Simulation summary

We ran B3LYP-D4/C-PCM on the transition state in the aqueous cleavage of the Hf-O bond of HfF3-OSi(OH)3 (a cluster model of a silicate of Hf) by water (3 further explicit waters, in pure water, hydrolysis; at this point: Hf-O breaks) and found that its Hf–O distance to the leaving group is 2.813 Å and its imaginary frequency magnitude is 102 cm⁻¹.

We ran B3LYP-D4/C-PCM on the fourth transition state in the aqueous cleavage of the Hf-O bond of Hf(OH)3-OHf(OH)3 (a cluster model of HfO2) by HO2⁻ (keeping its O-O bond) (3 further explicit waters, etchant at 1 mol/L, a path on which the metal first binds the new group; at this point: Hf-O breaks) and found that its Hf–O distance to the leaving group is 3.117 Å and its imaginary frequency magnitude is 99 cm⁻¹.

We ran B3LYP-D4/C-PCM on the third TS in the Hf-O bond-breaking reaction between HF$_2$⁻(aq) and the HfO$_2$ model cluster Hf(OH)$_3$-OHf(OH)$_3$ (6 further explicit waters, etchant at 1 mol/L, a path on which the metal first binds the new group; at this point: Hf-O breaks) and found that its Hf–O distance to the leaving group is 3.029 Å and its imaginary frequency magnitude is 99 cm⁻¹.

We ran B3LYP-D4/C-PCM on the second transition state in the aqueous cleavage of the Hf-O bond of Hf(OH)3-OY(OH)2(H2O) (a cluster model of doped or mixed HfO2) by H2O2 (keeping its O-O bond) (3 further explicit waters, etchant at 1 mol/L, a path on which the metal first binds the new group; at this point: 2 H transfers) and found that its Hf–O distance to the leaving group is 2.148 Å and its imaginary frequency magnitude is 972 cm⁻¹.

When transition state 1 of the Hf(OH)F$_2$-OHf(OH)$_3$ + HF$_2$⁻ reaction in water (Hf–O scission, cluster model of HfO$_2$) (3 further explicit waters, etchant at 1 mol/L, a path on which the metal first binds the new group; at this point: Hf-F forms and H transfer) is calculated with B3LYP-D4/C-PCM, the Hf–O distance to the leaving group is 2.161 Å, the imaginary frequency magnitude is 72 cm⁻¹, the length of the forming Hf–F bond is 3.161 Å and the entering group–reaction centre–leaving group angle is 68 degrees.